Calculated properties

Compound & Functional & Remark & Thermodynamic threshold (T = 0 K) [eV] \\
\hline
F-loss channel forming ClO$_3$⁻ in DEA to gaseous ClO$_3$F & PBE0-D3(BJ)//ωB97X-D3(BJ) & not checked against measurements & -1.24 \\